Calculated properties

| Compound | Symmetry | expt. | Theory | Remark | Formation energy [eV per atom] |
|---|---|---|---|---|---|
| PbHgZn2Te4 | P3m1 | - | PBEsol | - | -0.2 |
| ZrNi2As2 | I4/mmm, No. 139 | - | PBEsol | - | -0.6 |
| NbCo3B2 | P6/mmm, No. 191 | - | PET-OMat-S (machine-learned potential) | - | -0.4 |
| Cr2CoGe | F-43m | - | LDA | doubtful | 0.0 |
| FePdMn2N | P4/mmm, No. 123 | - | MACE-MPA-0 (machine-learned potential) | - | -0.2 |
| MnFe5Tl4 | P4/mmm, No. 123 | - | PET-OMat-S (machine-learned potential) | doubtful: it relaxed to a cell whose proportions differ from the given one's by over 8% | 0.6 |
| Rh3Te4 | R-3m | - | OFR2 | doubtful: it includes the strain energy of another functional's geometry | -0.3 |
| NbS2 | R-3m | NbS2 (phase not stated): formation enthalpy -356 kJ/mol, or -1.23 eV/atom (298.15 K) | r2SCAN-L | doubtful: it includes the strain energy of another functional's geometry | -1.2 |
| B3 hafnium nitride | - | HfN (Fm-3m): formation enthalpy -369.3 kJ/mol (298 K) | vdW-DF-cx | doubtful: it includes the strain energy of another functional's geometry | -1.6 |
| ZrNb2MoSi4 | R-3m | - | r2SCAN | - | -0.2 |
| TlAu2Sb | P4/mmm | - | r2SCAN-L | - | 0.0 |
| zinc-blende ZnPo | - | - | HSE06 | - | -0.4 |
| Mg2LuAu2Ga2 | R-3m | - | r2SCAN | - | -0.6 |
| Cs2AgAuCl5F | Fmm2 | - | PBEsol+D3 | - | -1.4 |
| RuCuCo | P3m1, No. 156 | - | TM | doubtful: it includes the strain energy of another functional's geometry | 0.2 |
| Co2PdFe9 | P4/mmm, No. 123 | - | PBEsol | - | 0.0 |